r2SCAN predicts that Al_Zn–Oᵢ in InGaZnO₄ (P2/m) (Ga and Zn ordered in rows, charge -1, C1 symmetry, local vibrational mode: the 4th highest of 5 found about its light atoms) (remark: its lab check passed, but had no case like this; further local modes may be missing) has an isotope shift of the harmonic wavenumber (¹⁸O in place of ¹⁶O at the defect's O) of -2.6 cm-1.